First-principles data

Task: estimate the DFT-PBE result for Cr2FeRuN (P4/mmm, No. 123) (1.5 GPa).
Answer: mean density of states in a window of roughly ±0.2 eV centred on EF 1.254 states/eV per atom

Task: estimate the WC result for Ru3Co (Pmm2).
Answer: mean density of states in a window of roughly ±0.2 eV centred on EF 1.036 states/eV per atom, avg. Fermi velocity vF 3.800 10⁵ m/s, spin polarization around the Fermi energy 1.32 % and largest local magnetic moment (spin contribution) 0.482 μB